Within r2SCAN+rVV10, HfTi2Ge [P42/n] (no spin) is found to have a crystal density of 8.08 g/cc, a cohesive energy per atom of 5.63 eV per atom and a density of states at the Fermi level of 0.994 per eV per atom.
Measurements on CsNdCdTe3 (Cmcm) find a density of 5.596 g/cm³ (orthorhombic, calculated from X-ray cell). Within HSE06+D3, orthorhombic CsNdCdTe₃ [Cmcm] is found to have a crystal density of 5.91 g/cc and a formation energy with respect to competing phases of -10 meV atom⁻¹.